Computed values

Within r2SCAN+rVV10 shifted to the HSE06 gap, monoclinic CuBr₂ (cupric bromide) (C2/m) is found to have a refractive index at 589 nm (perpendicular to the ab plane) of 1.91, a refractive index at 589 nm (along b) of 3.27 and a refractive index at 589 nm (along a) of 3.61.
Within r2SCAN+rVV10 shifted to the HSE06 gap, triclinic C₂₄H₂₄FeN₆O₂Se₂ (P1̄) is found to have a refractive index at 589 nm (at 40° from a) of 1.57, a refractive index at 589 nm (at 44° from c) of 1.89 and a refractive index at 589 nm (at 26° from b) of 2.13.
TlGeBr2Cl (Cm) was studied in r2SCAN+rVV10 shifted to the HSE06 gap, where its refractive index at 589 nm (perpendicular to the ab plane) equals 2.39, its refractive index at 589 nm (along a) equals 2.76 and its refractive index at 589 nm (along b) equals 2.77.
Within r2SCAN+rVV10 shifted to the HSE06 gap, monoclinic RuO₄ (ruthenium(VIII) oxide) (C2/c) is found to have a refractive index at 589 nm (perpendicular to the bc plane) of 2.48, a refractive index at 589 nm (along b) of 2.49 and a refractive index at 589 nm (along c) of 2.50.
orthorhombic Na₃B₆O₁₀Br (Pnma) was studied in r2SCAN shifted to the HSE06 gap, where its refractive index at 589 nm (along a) equals 1.59, its refractive index at 589 nm (along b) equals 1.61 and its refractive index at 589 nm (along c) equals 1.57.
monoclinic Hf₂(PO₄)₂(SeO₄) (Cc) was studied in r2SCAN shifted to the HSE06 gap, where its refractive index at 589 nm (nearly perpendicular to the bc plane) equals 1.65, its refractive index at 589 nm (along b) equals 1.66 and its refractive index at 589 nm (at 7° from c) equals 1.67.
trigonal Ba₃MnU₂S₉ (P3̄m1) was studied in r2SCAN+rVV10 shifted to the HSE06 gap, where its refractive index at 589 nm (across c) equals 3.82 and its refractive index at 589 nm (along c) equals 4.41.
orthorhombic TbTmS₂Br₂ (Pmm2) was studied in r2SCAN+rVV10 shifted to the HSE06 gap, where its refractive index at 589 nm (along a) equals 2.22, its refractive index at 589 nm (along b) equals 2.27 and its refractive index at 589 nm (along c) equals 2.12.
Within r2SCAN+U shifted to the HSE06 gap, monoclinic MgCrP₂O₇ (C2) is found to have a refractive index at 589 nm (at 33° from a) of 1.64, a refractive index at 589 nm (at 48° from c) of 1.66 and a refractive index at 589 nm (along b) of 1.67.
monoclinic WP₄O₁₂ (C2/c) was studied in r2SCAN+U shifted to the HSE06 gap, where its refractive index at 589 nm (at 50° from c) equals 1.68, its refractive index at 589 nm (along b) equals 1.71 and its refractive index at 589 nm (at 24° from a) equals 1.75.
NaUO(PO4) (C2/c) was studied in r2SCAN+U shifted to the HSE06 gap, where its refractive index at 589 nm (nearly perpendicular to the bc plane) equals 1.68, its refractive index at 589 nm (along b) equals 1.70 and its refractive index at 589 nm (at 7° from c) equals 1.81.
Within r2SCAN shifted to the HSE06 gap, orthorhombic Li₂AgTcF₈ (Cmmm) is found to have a refractive index at 589 nm (along a) of 1.61, a refractive index at 589 nm (along b) of 2.04 and a refractive index at 589 nm (along c) of 2.44.